Calculations on Al3Ni5 in Cmmm (0.2 at.% excess Ni, with the a axis shorter than b) with RPBE + dilute-defect thermodynamics (remark: the same calculation in r2SCAN missed its lab check on diffusion in compounds; a lower path may exist; a lower form of the defect may exist) yield an effective activation energy at 300 °C of diffusion by the Ni antisite-vacancy pair, formation plus migration (along a) of 2.95 eV.